{"formula": "second transition state in the aqueous oxidation of the Si-Si bond of SiH2(OH)-SiH3 (a cluster model of silicon) by H2O2 with NH3", "case": "3 further explicit waters, etchant at 1 mol/L, its parts already together, multistep oxidation; at this point: Si-O forms, Si-Si breaks, O-O breaks and H transfer", "xc": "B3LYP-D4/C-PCM", "Si-Si distance (bond to the leaving group) [Å]": 2.456, "magnitude of the imaginary frequency [cm-1]": 313}
{"formula": "third transition state of the wet etch of Si by aqueous OH⁻, for cleavage of the Si-Si bond of the cluster Si(OH)₃-SiF₃", "case": "3 further explicit waters, etchant at 1 mol/L, associative path; at this point: 2 H transfers", "xc": "B3LYP-D4/C-PCM", "Si-Si distance (bond to the leaving group) [Å]": 4.338, "magnitude of the imaginary frequency [cm-1]": 372}
{"formula": "second transition state in the aqueous cleavage of the Si-Si bond of SiH(SiH3)F-SiH3 (a cluster model of silicon) by acid hydrolysis with H3O⁺", "case": "3 further explicit waters, etchant at 1 mol/L, associative path; at this point: Si-Si breaks and 2 H transfers", "xc": "B3LYP-D4/C-PCM", "Si-Si distance (bond to the leaving group) [Å]": 2.930, "magnitude of the imaginary frequency [cm-1]": 114}
{"formula": "intermediate in the aqueous oxidation of the Si-Si bond of Si(OH)₃-SiH₂F (a cluster model of silicon) by HO₂⁻", "case": "3 further explicit waters, etchant at 1 mol/L, multistep oxidation; at this point: with the bond whole", "xc": "B3LYP-D4/C-PCM", "Si-Si distance (bond to the leaving group) [Å]": 2.352}
{"formula": "first transition state in the aqueous oxidation of the Si-Si bond of Si(OH)-Si at a corner of a ten-atom cage cut from silicon and capped with H, as on a (111) face (a cluster model of silicon) by H2O2 with HF", "case": "3 further explicit waters, etchant at 1 mol/L, its parts already together, multistep oxidation; at this point: Si-O forms and 3 H transfers", "xc": "B3LYP-D4/C-PCM", "Si-Si distance (bond to the leaving group) [Å]": 2.346, "magnitude of the imaginary frequency [cm-1]": 296, "Si-O distance (forming bond) [Å]": 2.032, "angle between the forming bond and the bond to the leaving group [degrees]": 89}
{"formula": "the gas-phase oxidative addition Mo(EtCp)2 + Si2H6 → Mo(EtCp)2(SiH3)2", "xc": "ωB97X-D3(BJ)", "Si-Si distance (broken bond, in the product) [Å]": 3.05, "Si-Si Mayer bond order (broken bond, in the product)": 0.06, "Mo-Si distance (new bond in the product) [Å]": 2.49, "Hirshfeld charge on the Mo in the product [e]": 0.29}
{"formula": "second transition state in the aqueous cleavage of the Si-Si bond of Si(OH)3-Si(SiH3)(GeH3)2 (a cluster model of SiGe) by F⁻", "case": "3 further explicit waters, etchant at 1 mol/L, associative path; at this point: Si-Si breaks", "xc": "B3LYP-D4/C-PCM", "Si-Si distance (bond to the leaving group) [Å]": 2.727, "magnitude of the imaginary frequency [cm-1]": 102}
{"formula": "intermediate in the aqueous oxidation of the Si-Si bond of SiHF2-SiH3 (a cluster model of silicon) by H2O2 with NH3", "case": "3 further explicit waters, etchant at 1 mol/L, its parts already together, multistep oxidation; at this point: adduct", "xc": "B3LYP-D4/C-PCM", "Si-Si distance (bond to the leaving group) [Å]": 2.368, "Si-O distance (new bond) [Å]": 1.794, "angle between the new bond and the bond to the leaving group [degrees]": 87}
{"formula": "second intermediate in the aqueous oxidation of the Si-Si bond of Si(OH)3-SiH2OH (a cluster model of silicon) by H2O2", "case": "3 further explicit waters, etchant at 1 mol/L, multistep oxidation; at this point: adduct", "xc": "B3LYP-D4/C-PCM", "Si-Si distance (bond to the leaving group) [Å]": 2.363}
{"formula": "first TS in HF₂⁻-mediated Si-Si bond cleavage of the silicon cluster Si(SiH₃)F₂-SiH₃ in water", "case": "6 further explicit waters, etchant at 1 mol/L, associative path; at this point: Si-F forms", "xc": "B3LYP-D4/C-PCM", "Si-Si distance (bond to the leaving group) [Å]": 2.343, "magnitude of the imaginary frequency [cm-1]": 70, "Si-F distance (forming bond) [Å]": 2.297, "angle between the forming bond and the bond to the leaving group [degrees]": 76}
{"formula": "second transition state in the aqueous oxidation of the Si-Si bond of SiH3-SiH3 (a cluster model of silicon) by HO2⁻", "case": "4 further explicit waters, etchant at 1 mol/L, multistep oxidation; at this point: Si-O forms, Si-Si breaks, O-O breaks and H transfer", "xc": "B3LYP-D4/C-PCM", "Si-Si distance (bond to the leaving group) [Å]": 2.469, "magnitude of the imaginary frequency [cm-1]": 548}
{"formula": "second intermediate in the aqueous cleavage of the Si-Si bond of Si(OH)2-Si on an edge of a ten-atom cage cut from silicon and capped with H, as on a (100) face (a cluster model of silicon) by water (helped by NH3)", "case": "3 further explicit waters, etchant at 1 mol/L, associative path; at this point: with the bond broken and a new group on the center", "xc": "B3LYP-D4/C-PCM", "Si-Si distance (bond to the leaving group) [Å]": 4.153}
{"formula": "second intermediate of Si-Si bond cleavage by NH₂O⁻ in water, computed on the Si(SiH₃)₂F-SiH₃ cluster model of silicon", "case": "3 further explicit waters, etchant at 1 mol/L, associative path; at this point: adduct", "xc": "B3LYP-D4/C-PCM", "Si-Si distance (bond to the leaving group) [Å]": 2.428}
{"formula": "second transition state in the aqueous cleavage of the Si-Si bond of SiH(SiH3)(OH)-SiH3 (a cluster model of silicon) by water (helped by NH3)", "case": "3 further explicit waters, etchant at 1 mol/L, associative path; at this point: Si-Si breaks", "xc": "B3LYP-D4/C-PCM", "Si-Si distance (bond to the leaving group) [Å]": 3.119, "magnitude of the imaginary frequency [cm-1]": 56}
{"formula": "TS2 for aqueous cleavage of the Si-Si bond of Si(SiH₃)(OH)₂-SiH₃ (silicon cluster model) by OH⁻", "case": "no further explicit waters, etchant at 1 mol/L, associative path; at this point: Si-Si breaks", "xc": "B3LYP-D4/C-PCM", "Si-Si distance (bond to the leaving group) [Å]": 2.987, "magnitude of the imaginary frequency [cm-1]": 112}
{"formula": "the first intermediate in the aqueous oxidation of the Si-Si bond of Si(OH)3-SiH(SiH3)2 (a cluster model of silicon) by peracetic acid", "case": "3 further explicit waters, etchant at 1 mol/L, multistep oxidation; at this point: adduct", "xc": "B3LYP-D4/C-PCM", "Si-Si distance (bond to the leaving group) [Å]": 2.373}
{"formula": "second intermediate in the aqueous cleavage of the Si-Si bond of Si(OH)3-Si(GeH3)3 (a cluster model of SiGe) by OH⁻", "case": "3 further explicit waters, etchant at 1 mol/L, associative path; at this point: with the bond broken and a new group on the center", "xc": "B3LYP-D4/C-PCM", "Si-Si distance (bond to the leaving group) [Å]": 4.028}
{"formula": "second transition state in the aqueous cleavage of the Si-Si bond of SiF3-SiH3 (a cluster model of silicon) by HF2⁻ with NH4⁺", "case": "3 further explicit waters, etchant at 1 mol/L, its parts already together, associative path; at this point: Si-F forms and H transfer", "xc": "B3LYP-D4/C-PCM", "Si-Si distance (bond to the leaving group) [Å]": 2.352, "magnitude of the imaginary frequency [cm-1]": 162, "Si-F distance (forming bond) [Å]": 2.343, "angle between the forming bond and the bond to the leaving group [degrees]": 78}
{"formula": "intermediate in the aqueous cleavage of the Si-Si bond of SiH(OH)-Si on an edge of a ten-atom cage cut from silicon and capped with H, as on a (100) face (a cluster model of silicon) by HF with H3O⁺", "case": "3 further explicit waters, etchant at 1 mol/L, its parts already together, associative path; at this point: adduct", "xc": "B3LYP-D4/C-PCM", "Si-Si distance (bond to the leaving group) [Å]": 2.467, "Si-F distance (new bond) [Å]": 1.868, "angle between the new bond and the bond to the leaving group [degrees]": 173}
{"formula": "TS1 of aqueous Si-Si oxidation by HO₂⁻ in the Si cluster model Si(SiH₃)(OH)₂-SiH₃", "case": "no further explicit waters, etchant at 1 mol/L, multistep oxidation; at this point: Si-O forms and H transfer", "xc": "B3LYP-D4/C-PCM", "Si-Si distance (bond to the leaving group) [Å]": 2.371, "magnitude of the imaginary frequency [cm-1]": 111, "Si-O distance (forming bond) [Å]": 2.432, "angle between the forming bond and the bond to the leaving group [degrees]": 177}
{"formula": "second transition state in the aqueous cleavage of the Si-Si bond of SiF3-SiF3 (a cluster model of silicon) by HF2⁻", "case": "3 further explicit waters, etchant at 1 mol/L, associative path; at this point: Si-F forms and 2 H transfers", "xc": "B3LYP-D4/C-PCM", "Si-Si distance (bond to the leaving group) [Å]": 2.336, "magnitude of the imaginary frequency [cm-1]": 75, "Si-F distance (forming bond) [Å]": 2.474, "angle between the forming bond and the bond to the leaving group [degrees]": 69}
{"formula": "the first transition state in the aqueous oxidation of the Si-Si bond of SiH2(OH)-SiH3 (a cluster model of silicon) by H2SO5", "case": "3 further explicit waters, etchant at 1 mol/L, its parts already together, multistep oxidation; at this point: Si-O forms and H transfer", "xc": "B3LYP-D4/C-PCM", "Si-Si distance (bond to the leaving group) [Å]": 2.350, "magnitude of the imaginary frequency [cm-1]": 265, "Si-O distance (forming bond) [Å]": 2.080, "angle between the forming bond and the bond to the leaving group [degrees]": 89}
{"formula": "first intermediate (INT1) of the F⁻-induced Si-Si bond cleavage in SiH₂(SiH₃)-SiH₃ (silicon cluster model) in water", "case": "2 further explicit waters, etchant at 1 mol/L, associative path; at this point: adduct", "xc": "B3LYP-D4/C-PCM", "Si-Si distance (bond to the leaving group) [Å]": 2.344, "Si-F distance (new bond) [Å]": 1.927, "angle between the new bond and the bond to the leaving group [degrees]": 91}